PBE0-D3(BJ)//ωB97X-D3(BJ) run on gas-phase dissociative ionization e⁻ + TiMe4 → TiMe3⁺ + CH3 + 2 e⁻ (remark: not checked against measurements) finished: thermodynamic threshold energy at 0 K = 9.51 eV
optB88-vdW//rev-vdW-DF2 run on dissociation of adsorbed CH3C(CH)OH into CH3C(CH)O* and H* on Si-terminated NiSi2(111) (remark: the same calculation in rev-vdW-DF2 missed its lab check) finished: energy barrier for the surface reaction from the adsorbed initial state = 0.74 eV
scalar-relativistic CCSD(T) run on an isolated pair of neutral S and W atoms, lowest electronic state found, spin-unrestricted (remark: less sure, as one determinant describes the pair poorly; unlike r2SCAN's) finished: Nα − Nβ at R = 1.8 Å = 2, Nα − Nβ at R = 2 Å = 2
HSE06//r2SCAN+rVV10 run on Si(111):H, one H on each top Si atom, after substituting Br for 0.9 H per nm², reaction H(surface) + HBr(g) → Br(surface) + H2(g), 1.15 nm² slab cell (remark: r2SCAN+rVV10 missed its lab check on metals) finished: mean reaction energy between zero coverage and this coverage = -0.73 eV
LAK on r2SCAN geometries run on amorphous Ga-Zn oxide (Ga:Zn = 1:2), Ga atom (neighbours O at 1.86, 1.86, 1.87 and 1.89 Å; nearest metal Zn at 3.01 Å; 2.33 Å from the defect) at an O vacancy (charge +1; the missing O was bonded to 2 Ga and 1 Zn; nearest metals Zn at 1.8 Å, Ga at 1.9 Å, Ga at 2.3 Å, Zn at 2.8 Å and Ga at 3.4 Å) (remark: a learned potential made the glass; it may ionize in a larger cell; this form is never the stable one in HSE06) finished: s-like net spin within the atom's PAW radius = 0.003 electrons, p component of the local spin magnetization in the PAW sphere = -0.001 electrons, d-orbital spin population in the atom's PAW sphere = 0.001 electrons
optB88-vdW on rev-vdW-DF2 geometries run on clean Cu(100) single-crystal surface, ordered monolayer of the sulfonic acid C18H38O3S (R-SO3H → RSO3* + ½ H2, R = octadecyl), Γ = 5.26 molecules nm⁻², 2/cell (remark: not checked against measurements) finished: ΔE_rxn per molecule (vs uncoated surface + gas, negative if favourable) = -3.52 eV
r²SCAN run on Al at the Σ5 (210)[001] symmetric tilt grain boundary in fcc Rh, one solute atom per 0.81 nm² (remark: only its sign was checked against measurements; the host has moments that may be an artifact) finished: change in Griffith work of interfacial separation per solute atom (Rice-Wang, negative if embrittling), solute at the energetically preferred site on either fracture surface = -0.11 eV, Δ(2γ_int), solute at its most stable site on either fracture surface = -0.02 J/m^2
HSE06 (relaxed in HSE06) run on vacant O site in amorphous In–Zn oxide (In:Zn = 5:1), EF at the CBM, referenced to ½O2 (remark: a learned potential made the glass; not checked against measurements) finished: SD over samples of the formation energy at the ground-state site, q = +2 = 0.15 eV, SD over samples of the formation energy at the ground-state site, q = 0 = 0.28 eV